First-principles data

At the LAK on r2SCAN geometries level, an In atom (neighbours O at 2.10, 2.14, 2.19 and 2.40 Å; nearest metal Ga at 2.94 Å; 3.43 Å from the defect) with the most spin in its sphere at an O vacancy holding one H (charge 0; as H on metal; the missing O was bonded to 2 In and 1 Zn; nearest metals In at 2.0 Å, Zn at 2.1 Å, In at 2.6 Å, Ga at 3.2 Å and Ga at 3.3 Å) in melt-quenched amorphous InGaZnO₄ (quench rate 270 K/ps) (remark: not checked against measurements; a learned potential made the glass; it may ionize in a larger cell; the isotropic part lacks core polarization; this form is never the stable one in HSE06) shows an isotropic hyperfine constant A_iso of ¹¹⁵In of 6623 MHz, a ¹¹⁵In hyperfine coupling tensor principal component (smallest in magnitude) of 6543 MHz, a ¹¹⁵In hyperfine coupling tensor principal component (intermediate in magnitude) of 6548 MHz and a principal hyperfine parameter Aii of ¹¹⁵In (largest in magnitude) of 6779 MHz.